First-principles data

When the LaPtRhGe₂ (100) surface (P4/nmm) (6.4 Å film) is calculated with DFT (PBEsol), the surface energy is 1.47 J/m2.

When the Zr₄AlAs (101) surface (P4/mcc) (4.2 Å film) is calculated with PET-OMAD-S (machine-learned potential), the surface energy is 1.70 J/m2.

We ran SG4 on the (100) surface of SrCaCr2O8 (I-4m2) (11.1 Å film) (remark: doubtful: it includes the strain energy of another functional's geometry) and found that its surface energy is 0.24 J/m2.

When the (001) surface of BaAs2P (C2/m) (9.0 Å film) is calculated with r2SCAN+SOC (remark: doubtful: it includes the strain energy of another functional's geometry), the surface energy is 0.55 J/m2.

When the Fe₂Pt (001) surface (I4₁/amd) (16.9 Å film) is calculated with r2SCAN meta-GGA, the surface energy is 2.01 J/m2.

We ran DFT (PBEsol) on the (001) surface of YFeF6 (Fm-3m) (4.1 Å film) and found that its surface energy is 0.71 J/m2.

We ran r2SCAN meta-GGA on a (110) slab of WAs₂ (tungsten diarsenide) (Cmc2₁) (12.6 Å film) and found that its surface energy is 1.80 J/m2.

We ran vdW-DF2 on the Sc₄AgCu₂Ga (10-10) surface (R-3m) (5.4 Å film) (remark: doubtful: it includes the strain energy of another functional's geometry) and found that its surface energy is 1.29 J/m2.

We ran r2SCAN+D4 on the AlSiO₃ (10-10) surface (P-31m) (4.1 Å film) and found that its surface energy is 1.72 J/m2.

We ran optB86b-vdW on the Ag₃Cu (110) surface (P4/mmm) (8.0 Å film) (remark: doubtful: it includes the strain energy of another functional's geometry) and found that its surface energy is 1.25 J/m2.

We ran HSE06 hybrid DFT on the ZnAlAsS (11-20) surface (R3m) (5.9 Å film) and found that its surface energy is 0.66 J/m2.

When the CaIrCoSi₂ (100) surface (I-4m2) (4.0 Å film) is calculated with HSE06 hybrid DFT (remark: doubtful: it includes the strain energy of another functional's geometry), the surface energy is 1.63 J/m2.

When the ZrTiPdIn (110) surface (P4mm) (10.6 Å film) is calculated with HSEsol (remark: doubtful: it includes the strain energy of another functional's geometry), the surface energy is 1.52 J/m2.

When the TaRu₂Ge (100) surface (I4/mmm) (4.1 Å film) is calculated with r2SCAN meta-GGA, the surface energy is 2.33 J/m2.

We ran HISS on the MgPb₂S₂Se (11-20) surface (P-3m1) (8.1 Å film) (remark: doubtful: it includes the strain energy of another functional's geometry) and found that its surface energy is 0.23 J/m2.

When the Sc₃BiTe₂ (110) surface (I4/mmm) (11.7 Å film) is calculated with HSE06 hybrid DFT (remark: doubtful: it includes the strain energy of another functional's geometry), the surface energy is 0.30 J/m2.

We ran HSE06 hybrid DFT on the In₂Ga₃Sb₅ (100) surface (I-4m2) (8.9 Å film) and found that its surface energy is 0.46 J/m2.

We ran r2SCAN meta-GGA on the Rh₂Pt (100) surface (I4/mmm) (9.5 Å film) and found that its surface energy is 2.47 J/m2.

When the La₂Ni₂Ga (100) surface (Cmmm) (3.9 Å film) is calculated with HSE06 hybrid DFT (remark: doubtful: it includes the strain energy of another functional's geometry), the surface energy is 0.96 J/m2.

When the (11-20) surface of NiCuAl3 (R3m) (5.5 Å film) is calculated with mBEEF (remark: doubtful: it includes the strain energy of another functional's geometry), the surface energy is 1.40 J/m2.

We ran r2SCAN meta-GGA on the (100) surface of AgInS2 (Pmn21) (6.2 Å film) and found that its surface energy is 0.36 J/m2.

We ran MACE-MPA-0 (machine-learned potential) on the Zr₄Al (110) surface (I4/m) (19.8 Å film) and found that its surface energy is 1.84 J/m2.

We ran HISS on the YAlC (110) surface (Cmcm) (6.5 Å film) (remark: doubtful: it includes the strain energy of another functional's geometry) and found that its surface energy is 2.04 J/m2.

We ran HSE06 hybrid DFT on the InGa₂Al₂P₅ (010) surface (Cm) (3.9 Å film) and found that its surface energy is 0.67 J/m2.

When the Sc₄InC₂S (11-20) surface (P-6m2) (6.7 Å film) is calculated with DFT-LDA (remark: doubtful: it includes the strain energy of another functional's geometry), the surface energy is 1.65 J/m2.

When the CaMgNi₂In₄ (010) surface (Amm2) (8.4 Å film) is calculated with DFT (PBEsol), the surface energy is 1.10 J/m2.

When the ScZrCu₄Ga₂ (11-20) surface (P-6m2) (4.2 Å film) is calculated with HSE06 hybrid DFT (remark: doubtful: it includes the strain energy of another functional's geometry), the surface energy is 1.51 J/m2.

We ran HSE06 hybrid DFT on the Fe₂CoPt (100) surface (I-4m2) (7.2 Å film) (remark: doubtful: it includes the strain energy of another functional's geometry) and found that its surface energy is 1.83 J/m2.

We ran r2SCAN meta-GGA on the (11-20) surface of Ta2V2CN3 (P3m1) (4.7 Å film) and found that its surface energy is 1.45 J/m2.

When the HfTiNiSi₃ (010) surface (Amm2) (7.4 Å film) is calculated with mBEEF (remark: doubtful: it includes the strain energy of another functional's geometry), the surface energy is 1.61 J/m2.

We ran LAK on the (010) surface of ZnGaNO (Pmc21) (16.7 Å film) (remark: doubtful: it includes the strain energy of another functional's geometry) and found that its surface energy is 1.53 J/m2.

We ran HSE12 on the In₈Sn₃ (100) surface (C2/m) (5.1 Å film) (remark: doubtful: it includes the strain energy of another functional's geometry) and found that its surface energy is 0.39 J/m2.